Computed values

crystal	system	functional	remark	¹¹⁵In nuclear quadrupole coupling constant (C_Q) [MHz]
low-density non-crystalline InGaZnO$_{4}$ (mass density 5.24 g/cm³)	In atom (bonded to 6 O at 2.11 to 2.44 Å), quenched, defect-free, sample ID 4	LAK on r2SCAN geometries	such values missed their lab check, which had only other elements; a learned potential made the glass	211